BiAsSe2Te, isolated sheet by DFT (LDA) (remark: doubtful) -> ionisation energy 5.82 eV
K2CdPbPSb (No. 7), 2 + 2 superlattice by DFT-PBE -> mean separation ⟨d⟩ between lead and its 3 closest neighbors 2.922 angstrom, mean separation ⟨d⟩ between cadmium and its 3 closest neighbors 2.720 angstrom